SrPd₉Ga₃ (C2/m)
functional: r²SCAN
mean Sr Bader volume: 16.7 Å3
mean Pd Bader volume: 17.5 Å3
mean Ga Bader volume: 12.3 Å3

MnSiO₃ (Pbcn)
functional: r2SCAN+U
mean Mn Bader volume: 10.6 Å3
mean Si Bader volume: 2.8 Å3
mean O Bader volume: 15.0 Å3

HfZr₂IrAu₂Al₃ (Amm2)
functional: r²SCAN
mean Hf Bader volume: 14.2 Å3
mean Zr Bader volume: 14.3 Å3
mean Ir Bader volume: 34.5 Å3
mean Au Bader volume: 30.5 Å3
mean Al Bader volume: 8.0 Å3

monoclinic Ta₆S
functional: r²SCAN
mean Ta Bader volume: 17.7 Å3
mean S Bader volume: 16.6 Å3

PdPt₂Cu₂ (Cmmm)
functional: r²SCAN
mean Pd Bader volume: 15.4 Å3
mean Pt Bader volume: 16.9 Å3
mean Cu Bader volume: 10.5 Å3

Sc₆Co₅Cu (Immm)
functional: r²SCAN
mean Sc Bader volume: 10.9 Å3
mean Co Bader volume: 20.7 Å3
mean Cu Bader volume: 21.2 Å3

La₂RhGa₂ (C2/m)
functional: r²SCAN
mean La Bader volume: 24.5 Å3
mean Rh Bader volume: 24.7 Å3
mean Ga Bader volume: 25.0 Å3

Cs₂LiCrS₄ (Fddd)
functional: r2SCAN+rVV10
mean Cs Bader volume: 38.4 Å3
mean Li Bader volume: 3.3 Å3
mean Cr Bader volume: 10.0 Å3
mean S Bader volume: 35.5 Å3

BaAsF₅ (P1̄)
functional: r²SCAN
mean Ba Bader volume: 24.1 Å3
mean As Bader volume: 13.6 Å3
mean F Bader volume: 14.7 Å3

ScHf₂Ru₃ (P3̄m1)
functional: r²SCAN
mean Sc Bader volume: 9.8 Å3
mean Hf Bader volume: 13.0 Å3
mean Ru Bader volume: 21.3 Å3

InAlS₃ (Cmc2₁)
functional: r2SCAN+rVV10
mean In Bader volume: 14.9 Å3
mean Al Bader volume: 5.4 Å3
mean S Bader volume: 30.3 Å3

Cs3GeSe3 (C2/m)
functional: r2SCAN+rVV10
mean Cs Bader volume: 39.7 Å3
mean Ge Bader volume: 17.5 Å3
mean Se Bader volume: 42.3 Å3

CaHf₄S₈ (R3̄m)
functional: r²SCAN
mean Ca Bader volume: 13.5 Å3
mean Hf Bader volume: 12.5 Å3
mean S Bader volume: 29.4 Å3

cubic antiperovskite Ba₃BiN
functional: r2SCAN+rVV10
mean Ba Bader volume: 29.2 Å3
mean Bi Bader volume: 59.9 Å3
mean N Bader volume: 20.0 Å3

SrMg2InSi (I4mm)
functional: r²SCAN
mean Sr Bader volume: 21.0 Å3
mean Mg Bader volume: 8.2 Å3
mean In Bader volume: 45.8 Å3
mean Si Bader volume: 42.2 Å3

Sm₂Ni₂In (Cmmm)
functional: r²SCAN
mean Sm Bader volume: 19.5 Å3
mean Ni Bader volume: 18.2 Å3
mean In Bader volume: 30.6 Å3

Y₂Pd₃Au₂ (C2/m)
functional: r²SCAN
mean Y Bader volume: 13.8 Å3
mean Pd Bader volume: 19.0 Å3
mean Au Bader volume: 23.5 Å3

C₆H₂₀Cl₂N₄O₄S (C2/c)
functional: r2SCAN+rVV10
mean C Bader volume: 8.8 Å3
mean H Bader volume: 4.8 Å3
mean O Bader volume: 16.8 Å3
mean N Bader volume: 10.8 Å3
mean S Bader volume: 3.6 Å3
mean Cl Bader volume: 30.0 Å3

MnHf₃N₄ (I4/mmm)
functional: r²SCAN
mean Mn Bader volume: 9.3 Å3
mean Hf Bader volume: 10.8 Å3
mean N Bader volume: 12.4 Å3

RbNaMnI₄ (P2₁/m)
functional: r2SCAN+U+rVV10
mean Rb Bader volume: 30.5 Å3
mean Na Bader volume: 11.3 Å3
mean Mn Bader volume: 15.8 Å3
mean I Bader volume: 55.4 Å3

YAg₂ScS₄ (P2/m)
functional: r²SCAN
mean Ag Bader volume: 18.8 Å3
mean Y Bader volume: 14.0 Å3
mean Sc Bader volume: 10.4 Å3
mean S Bader volume: 25.5 Å3

K₂Ga₂Se₃ (C2/m)
functional: r2SCAN+rVV10
mean K Bader volume: 21.4 Å3
mean Ga Bader volume: 17.9 Å3
mean Se Bader volume: 37.9 Å3

Cu₃Ag₃Zn₂ (Pm)
functional: r²SCAN
mean Cu Bader volume: 12.9 Å3
mean Ag Bader volume: 16.6 Å3
mean Zn Bader volume: 12.6 Å3

Fr₃NaCl₄ (Amm2)
functional: r2SCAN+rVV10
mean Fr Bader volume: 41.8 Å3
mean Na Bader volume: 10.1 Å3
mean Cl Bader volume: 38.0 Å3